At the r2SCAN+rVV10 level, 4H-SiC(11-20), clean before adsorbing 3.7 H nm⁻² (1.07 nm² supercell) (remark: from a provisional projection) shows a mean H-C ICOHP for added H bonded to 1 C of -7.96 eV and a mean ICOBI per H–C bond, added H with 1 C neighbors of 0.90.